Calculated properties

Formula  Symmetry  Case  Theory  Remark  Result
Hf2TaSSe5  -  Nb substituting for Ta in a sheet, 1 in 5  BEEF-vdW  doubtful: the cells may differ in a second way, such as a distortion that only some of them made, so their differences needn't come from the stated change  DOS near E_F (about ±0.4 eV) 0.318 states/eV per atom
ZnSeF  C2, no. 5  (100) facet, 13.6 Å film  HSE  -  calculated minimum direct energy gap 2.337 eV
Ta2NbN3  Amm2  neutral Nb vacancy, 30-atom cell  GGA-PBEsol  -  DOS near E_F (about ±0.4 eV) 0.210 states/eV per atom
W5Mo7  C2/m, no. 12  -  r2SCAN+rVV10  doubtful  DOS near E_F (about ±0.4 eV) 0.500 states/eV per atom